We ran DFT-LDA on the (010) surface of CoCuGeSi (Pmn21) (11.3 Å film) (remark: doubtful: it includes the strain energy of another functional's geometry) and found that its surface energy is 1.9 J/m2.